Q: What does one-shot HSE06 on r²SCAN+rVV10 orbitals and geometries give for an unsupported (001) nanosheet comprising 8 cationic layers of m-ZrO₂ (P21/c) (adsorbate-free) (remark: not checked against measurements)?
A: The surface energy σ (mean of both faces) is 1.48 J/m^2 and the relative energy with the bulk monoclinic (P21/c) phase set to zero is 309.9 meV per cation.

Task: estimate the one-shot HSE06 on r²SCAN+rVV10 orbitals and geometries result for a free-standing (-101) film of 8 cation layers cut from monoclinic (P21/c) HfO2 (with 1 HCl taken up on each face per 35 Å² cell) (remark: not checked against measurements).
Answer: surface energy σ (mean of both faces, relative to the crystal and free HCl at 0 K) 0.40 J/m^2, relative energy ΔE taking the bulk m-phase (P21/c) and isolated HCl at 0 K as zero 109.2 meV per cation and integral adsorption energy per HCl, starting from the uncovered film (negative for exothermic uptake) -2.315 eV

Q: What does PBEsol on r²SCAN+rVV10 geometries give for an unsupported (100) nanosheet comprising 2 cationic layers of m-Hf₀.₅Zr₀.₅O₂ (P21/c) (clean surfaces, Hf and Zr occupying alternate lattice planes) (remark: not checked against measurements)?
A: The surface energy σ (mean of both faces) is 1.57 J/m^2, the relative energy with the bulk monoclinic (P21/c) phase set to zero is 1342.5 meV per cation and the absolute vacuum-level difference between the two surfaces is 0.00 eV.